Computed values

With r²SCAN, we obtain for Ti2CuAl (P4/mmm, tetragonal) a Debye characteristic temperature from elastic data of 457.6 K. Calculations on SiGe (Imm2) with GGA-PBEsol yield a Debye characteristic temperature from elastic data of 387.4 K. Calculations on MoVC (P3m1, trigonal) (cell parameters taken from TaVC) with r²SCAN yield a Debye characteristic temperature from elastic data of 604.3 K. With GGA-PBE, we obtain for IrCu (P4/mmm) a Debye characteristic temperature from elastic data of 299.5 K.